Calculations on interstitial H neighboring a substitutional La impurity at the Hf site (H_i–La_Hf) in monoclinic HfO2 [#14] (net magnetization 2 μB (q = +2), 1 μB (q = +1)) with HISS (remark: the same atoms are lower as another defect; the host also self-traps holes; from an extrapolated curve; such barriers missed their lab check, and real ones can be far lower) yield a classical barrier to hole trapping by the defect in charge state +1, from configuration-coordinate curves of 0.07 eV and a Marcus activation energy for hole capture by the defect in charge state +1 of 0.07 eV.